Task: estimate the PBEsol + defect scattering theory result for Si(Hf) in orthorhombic HfSi [Pnma] (remark: not checked against measurements; only the initial slope, as a whole at.% may add far less; spin-orbit coupling would change it).
Answer: direction-averaged residual resistivity per atomic percent in the dilute limit 51.5 μΩ cm per at.%

Task: estimate the LAK + defect scattering theory result for Pdᵢ in cubic CoSi₂ [Fm-3m] (remark: not checked against measurements).
Answer: residual resistivity increase per at.% of defects, dilute limit 7.30 μΩ cm per at.%